Crystal & Case & Method & Remark & Voronoi atomic spin population ρ [electrons] \\
\hline
baddeleyite-type hafnium oxide & ($\mathrm{Nb_{Hf}}$ + $\mathrm{V_{O}}$) complex, charge -3, spin 1, on the O site with 3 Hf at a mean 2.08 Å, about C1 symmetry, nucleus: Hf with 7 O at 2.04 to 2.26 Å, 3.85 Å from the atom with the most spin & PBEsol on HSE06 geometries & the ground state is unsure & 0.004 \\